Simulation summary

compound	symmetry	theory	remark	enthalpy of formation [eV per atom]
GaAl3Sb3As	Pm	WC	doubtful: it includes the strain energy of another functional's geometry	-0.18
MgTa2O6 (magnesium tantalate)	P4_2/mnm	MS2	doubtful: it includes the strain energy of another functional's geometry	-2.99
InGaP2	Amm2	r2SCAN	-	-0.43
CuSnO2	P4mm	optB86b-vdW	doubtful: it includes the strain energy of another functional's geometry	-0.99